Simulation summary

crystal  symmetry  case  functional  remark  lowest optical phonon at the zone centre (negative if imaginary) [cm⁻¹]
NaLiC2  Imm2  +3% (010) biaxial strain  PBE+D4  doubtful  184.6